crystal	space group	method	ΔH_f [eV per atom]
CaHg2Bi2	P-3m1	DFT-PBEsol	-0.30